DFT results

We ran PBEsol on r2SCAN+rVV10 geometries on a polar o-phase (Pca21) ZrO2 (110) film with 8 layers of metal ions and vacuum on both sides (polar axis c, with 3 HCl taken up on each face per 37 Å² cell) (remark: not checked against measurements; sensitive to the arrangement of H) and found that its size of the vacuum-level shift from one face to the other is 0.01 eV.

We ran r2SCAN+rVV10 on the 5-cation-layer free-standing (111) slab of cubic P-43m HfO2 (with 4 H2O taken up on each face per 44 Å² cell) (remark: not checked against measurements; the film left that phase as it relaxed, and what it became depends on the search; some molecules are loosely bound and turn easily; sensitive to the arrangement of H) and found that its size of the vacuum-level shift from one face to the other is 0.57 eV.

We ran HSE06 on r2SCAN+rVV10 geometries on a free-standing (010) film of 6 cation layers cut from polar orthorhombic (Pca21) Hf0.5Zr0.5O2 (polar axis c, Hf and Zr in alternate planes, with 4 H2O taken up on each face per 27 Å² cell) (remark: not checked against measurements; some molecules are loosely bound and turn easily; sensitive to the arrangement of H) and found that its size of the vacuum-level shift from one face to the other is 0.01 eV and its ionisation potential shift relative to the clean slab (measured from the bulk valence band maximum, averaged over the two faces) is 0.14 eV.

We ran LDA on r2SCAN+rVV10 geometries on a freestanding (11-20)-oriented α-Al2O3 (corundum structure, R-3c) film 6 cation layers thick (indexed on a 4.8 × 4.8 × 13.0 Å cell, with 4 H2O taken up on each face per 36 Å² cell) (remark: not checked against measurements; some molecules are loosely bound and turn easily; sensitive to the arrangement of H) and found that its size of the vacuum-level shift from one face to the other is 0.55 eV.